Calculated properties

r2SCAN meta-GGA gives a Zn atom (bonded to 4 O; 3.80 Å from the defect) at an O vacancy (charge 0; the missing O was bonded to 4 Zn; nearest metals Zn at 1.7 Å, Zn at 1.9 Å, Zn at 1.9 Å, Zn at 3.0 Å and In at 3.4 Å) in amorphous indium gallium zinc oxide with an atomic ratio of In:Ga:Zn = 1:1:4 (remark: such values missed their lab check; a learned potential made the glass) a ⁶⁷Zn quadrupole coupling constant (C_Q) of -22.1 MHz and a quadrupolar asymmetry parameter ηQ of 0.56.
r2SCAN meta-GGA gives a Zn atom (bonded to 4 O and 1 H; to 4 O without the defect; 2.06 Å from the defect) at interstitial H (charge -1; as H on metal; nearest metals Zn at 1.7 Å, Zn at 2.1 Å, Ga at 2.5 Å, In at 3.2 Å and Zn at 3.4 Å) in amorphous In-Ga-Zn oxide (In:Ga:Zn = 1:3:2) (remark: such values missed their lab check; a learned potential made the glass; usually not the lowest form at this charge) a ⁶⁷Zn quadrupole coupling constant (C_Q) of 17.8 MHz and a quadrupolar asymmetry parameter ηQ of 0.81.
LAK on r2SCAN geometries predicts that a Zn atom (bonded to 5 O; to 4 O without the defect; 3.03 Å from the defect) at interstitial H (charge -1; as H on metal; nearest metals Ga at 1.8 Å, In at 1.9 Å, Ga at 2.7 Å, Zn at 3.0 Å and In at 3.1 Å) in non-crystalline InGaZnO₄ (remark: such values missed their lab check; a learned potential made the glass; usually not the lowest form at this charge) has a ⁶⁷Zn quadrupole coupling constant (C_Q) of -30.2 MHz.
r2SCAN with semicore states predicts that a Zn atom (bonded to 5 O at 2.01 to 2.19 Å) in amorphous In-Ga-Zn oxide (In:Ga:Zn = 5:1:6) (defect-free, quenched sample 2) (remark: such values missed their lab check; a learned potential made the glass) has a ⁶⁷Zn quadrupole coupling constant (C_Q) of 10.7 MHz.
HSE06 on r2SCAN geometries predicts that a Zn atom (bonded to 4 O; 3.68 Å from the defect) at interstitial H (charge -1; as H on metal; nearest metals Zn at 1.6 Å, Zn at 1.7 Å, Zn at 2.7 Å, Zn at 3.0 Å and Zn at 3.0 Å) in amorphous indium gallium zinc oxide with an atomic ratio of In:Ga:Zn = 1:3:6 (remark: such values missed their lab check; a learned potential made the glass; usually not the lowest form at this charge) has a ⁶⁷Zn quadrupole coupling constant (C_Q) of 21.6 MHz.
LAK on r2SCAN geometries predicts that a Zn atom (neighbours O at 1.91, 2.02, 2.14 and 2.22 Å; H at 1.76 Å; nearest metal Zn at 2.72 Å; 1.76 Å from the defect) at interstitial H (charge -1; as H on metal; nearest metals Zn at 1.8 Å, In at 1.9 Å, Zn at 3.0 Å, Zn at 3.1 Å and In at 3.2 Å) in amorphous indium gallium zinc oxide with an atomic ratio of In:Ga:Zn = 4:2:3 (remark: such values missed their lab check; a learned potential made the glass; usually not the lowest form at this charge) has a ⁶⁷Zn quadrupole coupling constant (C_Q) of -23.1 MHz and a quadrupolar asymmetry parameter ηQ of 0.68.
LAK on r2SCAN geometries gives a Zn atom (bonded to 4 O; 3.49 Å from the defect) at an O vacancy (charge 0; the missing O was bonded to 2 Ga and 1 Zn; nearest metals Ga at 1.6 Å, Ga at 1.6 Å, Zn at 2.9 Å, Zn at 3.4 Å and Zn at 3.4 Å) in amorphous Ga-Zn oxide (Ga:Zn = 1:2) (remark: such values missed their lab check; a learned potential made the glass; includes a lasting rearrangement of the glass) a ⁶⁷Zn quadrupole coupling constant (C_Q) of -20.2 MHz.
r2SCAN meta-GGA gives a Zn atom (bonded to 4 O; 3.32 Å from the defect) at interstitial H (charge -1; as a hydroxyl; nearest metals Zn at 2.2 Å, In at 2.4 Å, Zn at 2.5 Å, In at 2.6 Å and Zn at 2.6 Å) in a-InZnO (In:Zn = 1:3) (remark: such values missed their lab check; a learned potential made the glass; it may ionize in a larger cell; metals trap two of the electrons, and in HSE06 such forms are almost never as stable as charge +1; includes a lasting rearrangement of the glass) a ⁶⁷Zn quadrupole coupling constant (C_Q) of -7.9 MHz and a quadrupolar asymmetry parameter ηQ of 0.58.
LAK on r2SCAN geometries gives a Zn atom (neighbours O at 1.93, 1.94, 1.96 and 2.33 Å; nearest metal Zn at 2.89 Å; 2.58 Å from the defect) at interstitial H (charge +1; as a hydroxyl; nearest metals Ga at 2.4 Å, Ga at 2.6 Å, Zn at 2.6 Å, Zn at 2.6 Å and Zn at 2.6 Å) in a-GaZnO (Ga:Zn = 1:1) (remark: such values missed their lab check; a learned potential made the glass; includes a lasting rearrangement of the glass) a ⁶⁷Zn quadrupole coupling constant (C_Q) of 40.9 MHz and a quadrupolar asymmetry parameter ηQ of 0.33.
r2SCAN meta-GGA gives a Zn atom (bonded to 4 O; 3.10 Å from the defect) at interstitial H (charge +1; as a hydroxyl; nearest metals In at 2.3 Å, In at 2.6 Å, In at 2.7 Å, In at 2.7 Å and Ga at 3.0 Å) in amorphous indium gallium zinc oxide with an atomic ratio of In:Ga:Zn = 2:2:1 (remark: such values missed their lab check; a learned potential made the glass; includes a lasting rearrangement of the glass) a ⁶⁷Zn quadrupole coupling constant (C_Q) of 19.6 MHz and a quadrupolar asymmetry parameter ηQ of 0.24.
r2SCAN with semicore states predicts that a Zn atom (bonded to 4 O at 1.94 to 2.01 Å) in amorphous In-Ga-Zn oxide (In:Ga:Zn = 2:1:1) (defect-free, quenched sample 2) (remark: such values missed their lab check; a learned potential made the glass) has a ⁶⁷Zn quadrupole coupling constant (C_Q) of 21.0 MHz.
r2SCAN meta-GGA gives a Zn atom (bonded to 4 O; 2.93 Å from the defect) at interstitial H (charge -1; as H on metal; nearest metals In at 1.8 Å, In at 1.9 Å, Zn at 2.9 Å, In at 3.0 Å and Zn at 3.4 Å) in a-InZnO (In:Zn = 2:1) (remark: such values missed their lab check; a learned potential made the glass; usually not the lowest form at this charge) a ⁶⁷Zn quadrupole coupling constant (C_Q) of -16.9 MHz and a quadrupolar asymmetry parameter ηQ of 0.54.
r2SCAN meta-GGA gives a Zn atom (bonded to 4 O; 3.06 Å from the defect) at an O vacancy (charge 0; the missing O was bonded to 3 In and 1 Ga; nearest metals In at 1.3 Å, Ga at 2.0 Å, In at 2.4 Å, In at 2.5 Å and Zn at 3.1 Å) in amorphous indium gallium zinc oxide with an atomic ratio of In:Ga:Zn = 1:2:1 (remark: such values missed their lab check; a learned potential made the glass; the sign means little, as η is near 1) a ⁶⁷Zn quadrupole coupling constant (C_Q) of 18.5 MHz and a quadrupolar asymmetry parameter ηQ of 0.91.
LAK on r2SCAN geometries predicts that a Zn atom (bonded to 4 O; 3.86 Å from the defect) at interstitial H (charge -1; as H on metal; nearest metals In at 1.8 Å, Zn at 2.3 Å, Zn at 2.6 Å, Zn at 2.7 Å and In at 3.2 Å) in a-InZnO (In:Zn = 1:1) (remark: such values missed their lab check; a learned potential made the glass; usually not the lowest form at this charge) has a ⁶⁷Zn quadrupole coupling constant (C_Q) of 39.4 MHz.
LAK on r2SCAN geometries gives a Zn atom (bonded to 4 O; 2.44 Å from the defect) at interstitial H (charge +1; as a hydroxyl; nearest metals Zn at 2.4 Å, Zn at 2.5 Å, Zn at 2.5 Å, Zn at 2.6 Å and Zn at 2.6 Å) in a-GaZnO (Ga:Zn = 1:5) (remark: such values missed their lab check; a learned potential made the glass) a ⁶⁷Zn quadrupole coupling constant (C_Q) of -18.6 MHz.
HSE06 on r2SCAN geometries gives a Zn atom (bonded to 4 O at 1.99 to 2.03 Å) in amorphous In-Ga-Zn oxide (In:Ga:Zn = 1:4:1) (defect-free, quenched sample 2) (remark: such values missed their lab check; a learned potential made the glass) a ⁶⁷Zn quadrupole coupling constant (C_Q) of 17.7 MHz.